Crystal & Symmetry & System & Theory & Remark & Result \\
\hline
BeZnSnPbBi₄ & I-4 & - & HISS & - & DOS within ~0.2 eV of E_F 0.051 states/eV per atom \\
Hf₃ZrC₄ & Pm-3m & - & r²SCAN & - & DOS within ~0.2 eV of E_F 0.105 states/eV per atom \\
HfSnS₄ & P3m1 & +1.5% [1-100] uniaxial strain & PET-OMat-S+D3(BJ) (machine-learned potential) & without LO-TO splitting & maximum zone-center phonon frequency (no LO-TO splitting) 352 1/cm \\
TiMnSb & P4/nmm & - & LAK & - & DOS within ~0.2 eV of E_F 0.402 states/eV per atom \\